First-principles data

Hf$_2$Pt$_3$S$_7$Se$_3$, neutral Pt-on-Hf antisite defect (next to 1 S and 5 Se) in a sheet, 30-atom host supercell by HISS+SOC → computed widest gap near the Fermi level 1.964 eV, computed gap between filled and empty levels 1.964 eV
KPbIrH$_6$ (potassium lead iridium hydride) (P3m1, No. 156), neutral vacant Pb site, 72-atom supercell, referenced to the pure elements by LAK (remark: doubtful: it includes the strain energy of another functional's geometry) → defect formation energy 2.71 eV
NbIr (P4/mmm), Lu substituting for Nb, 1 in 16 by DFT-r2SCAN → density of states within about 0.4 eV of the Fermi level 0.790 states/eV per atom
intermetallic HfAgZn (I4mm, No. 107), (110) slab, 10.8 Å thick film by mBEEF (remark: doubtful: it includes the strain energy of another functional's geometry) → surface energy 1.33 J/m2